When K2CuGa3Se6 (C2/c) is calculated with HSE06, the a is 11.102 Å, the b-axis length is 11.143 Å, the c-axis length is 20.962 Å and the unit cell parameter beta is 97.69 deg.